DFT results

am-Ga2O3, O atom (bonded to 3 Ga at 1.90 to 2.13 Å), quenched structure 4, no defects by r2SCAN with semicore states (remark: such values missed their lab check; a learned potential made the glass) -> quadrupole coupling C_Q of ¹⁷O 5.25 MHz
gas-phase reaction HfCl3(NHEt) → HfCl3(NH2) + C2H4 by transition-state theory on ωB97M(2)//PBE0-D3(BJ) (remark: not checked against measurements) -> log10 of the high-pressure rate constant in s⁻¹ (200 °C) -21.1, log10 of the high-pressure rate constant in s⁻¹ (300 °C) -15.0, log10 of the high-pressure rate constant in s⁻¹ (400 °C) -10.7
the reaction cyclo[C(CH3)(SiI3)CHCHCHCH]* → (MeCp)* + SiI3* on Si-terminated PtSi(011) (axes b < a < c) by r2SCAN+rVV10//rev-vdW-DF2 (remark: not checked against measurements; a pose with a barely broken bond is lower) -> reaction energy (each species adsorbed separately) -0.98 eV
a-In–Ga–Zn–O with cation ratio In:Ga:Zn = 2:1:2, O atom (bonded to 1 In, 1 Ga and 2 Zn; 3.45 Å from the defect) at interstitial H (charge -1; as a hydroxyl; nearest metals Ga at 2.5 Å, Ga at 2.6 Å, Zn at 2.7 Å, Zn at 2.7 Å and Zn at 3.0 Å) by r2SCAN meta-GGA (remark: such values missed their lab check; a learned potential made the glass; it may ionize in a larger cell; metals trap two of the electrons, and in HSE06 such forms are almost never as stable as charge +1; includes a lasting rearrangement of the glass) -> quadrupole coupling C_Q of ¹⁷O -1.51 MHz, field-gradient asymmetry η 0.71
Al(CH3)I2 adsorbed on Al-terminated Al3Ta(110) by rev-vdW-DF2 (remark: this method missed its lab check on binding energies) -> harmonic free energy of adsorption at 10 Pa (200 °C) -0.80 eV, harmonic free energy of adsorption at 10 Pa (300 °C) -0.52 eV, harmonic free energy of adsorption at 10 Pa (400 °C) -0.25 eV
monoclinic (P21/c) HfO2 with Y on 6.25% of the cation sites, compensating vacancies on 1.56% of the O sites and uncompensated vacancies on 1.56% of the O sites, stress-free, one quasi-random Hf30Y2O62 cell by r2SCAN+rVV10 (remark: not checked against measurements) -> calculated band gap (counting any defect levels) 1.84 eV
Ga(C2H5)3 + Al(CH3)3 → Ga(C2H5)2(CH3) + Al(C2H5)(CH3)2 (gas-phase ligand exchange) by collision-limit rate theory on PW6B95-D3(BJ)//ωB97X-D3(BJ) (remark: not checked against measurements; no saddle was found, and the real rate may be far lower) -> log10 of an upper bound on the rate constant in cm³ molecule⁻¹ s⁻¹ (100 °C, high-pressure limit) -9.5, log10 of an upper bound on the rate constant in cm³ molecule⁻¹ s⁻¹ (200 °C, high-pressure limit) -9.5, log10 of an upper bound on the rate constant in cm³ molecule⁻¹ s⁻¹ (300 °C, high-pressure limit) -9.4, log10 of an upper bound on the rate constant in cm³ molecule⁻¹ s⁻¹ (400 °C, high-pressure limit) -9.4
reaction 7 AlH3(N(CH3)3)(g) + Ti(CH3)Cl3(g) → Al3Ti(s) + AlH2(CH3)(g) + 3 AlH2Cl(g) + 7 N(CH3)3(g) + 13/2 H2(g) by CCSD(T) with measured sublimation enthalpies and rev-vdW-DF2's formation energy of the solid -> reaction enthalpy at 298 K 2.51 eV
breaking of the Si–N bond by two molecules of aqueous HF in a Si(NH2)3-NHSiH3 cluster representing silicon nitride, microsolvated by 3 additional H2O, c(preassociated etchant) = 1 mol/L, associative path by ωB97M-V/SMD//B3LYP-D4 (remark: this method missed its lab check) -> Gibbs energy of the third intermediate relative to the separated reactants (adduct, 25 °C) -99.2 kJ/mol, Gibbs energy of the fourth intermediate relative to the separated reactants (adduct, 25 °C) -57.3 kJ/mol, Gibbs energy of the fifth transition state relative to the separated reactants (H transfer, 25 °C) -52.5 kJ/mol, Gibbs energy of the fifth intermediate relative to the separated reactants (adduct, 25 °C) -61.4 kJ/mol, Gibbs energy of the sixth transition state relative to the separated reactants (Si-N breaks, 25 °C) -54.8 kJ/mol, Gibbs energy of the product complex relative to the separated reactants (25 °C) -103.6 kJ/mol
a single O adatom on Pt(111) by transition-state theory on PBEsol with r2SCAN+rVV10's prefactor (remark: the same calculation in r2SCAN+rVV10 missed its lab check on barriers) -> rate per path of hopping in the easiest direction (25 °C) 41 s⁻¹, rate per path of hopping in the easiest direction (100 °C) 7800 s⁻¹, rate per path of hopping in the easiest direction (250 °C) 3.1e+06 s⁻¹, rate per path of hopping in the easiest direction (400 °C) 8.6e+07 s⁻¹
conversion of adsorbed MoO2(NH)Cl to adsorbed MoO2(HCl)N on Mo/N-terminated β-Mo2N(001) by harmonic transition-state theory on r2SCAN+rVV10//rev-vdW-DF2 (remark: the same calculation in rev-vdW-DF2 missed its lab check on barriers) -> log10 of the backward rate constant in s⁻¹ (300 °C) 12.0
Hf-substitutional Ru in freestanding ML 1T-HfS2 by HSE06 hybrid DFT (remark: a charge is only barely stable) -> most stable charge with Fermi level in mid gap -1 e, highest stable charge 1 e, lowest stable charge -2 e
SiBrI + Br channel of gas-phase SiBr2I dissociation by PBE0-D3(BJ)//ωB97X-D3(BJ) (remark: not checked against measurements) -> bond dissociation energy at 0 K 2.41 eV
monoclinic HfO2 in P21/c, interstitial Zr, in the lowest form on its migration path by DFT (PBEsol) (remark: a rival form or path lies close; not checked against measurements) -> lowest principal value of the elastic dipole (positive if it expands the crystal) (charge +4, Fermi level at the valence band top) 13.1 eV, middle principal value of the elastic dipole (positive if it expands the crystal) (charge +4, Fermi level at the valence band top) 24.3 eV, highest principal value of the elastic dipole (positive if it expands the crystal) (charge +4, Fermi level at the valence band top) 33.6 eV
loss of one Cl atom from adsorbed Si2Cl6 to the Co/Si-terminated CoSi(100) surface, leaving SiCl2SiCl3* and Cl* by optB88-vdW//rev-vdW-DF2 (remark: the same calculation in rev-vdW-DF2 missed its lab check) -> activation barrier from the adsorbed reactant 0.11 eV, energy of the transition state relative to the gas-phase reactant -1.67 eV
anatase TiO2 in I41/amd, #141, vanadium on the Ti site, ground-state structure at each charge state q by HSE06 hybrid DFT (remark: the supercell may bias an open shell's anisotropy; not checked against measurements) -> transition level above the valence band top at a hydrostatic volume change of -1.5% (0/-1) 3.048 eV, transition level above the valence band top at -2% biaxial strain in the (001) plane (0/-1) 3.226 eV, transition level above the valence band top at -1% strain under uniaxial stress along [100] in the most favourable orientation (0/-1) 3.051 eV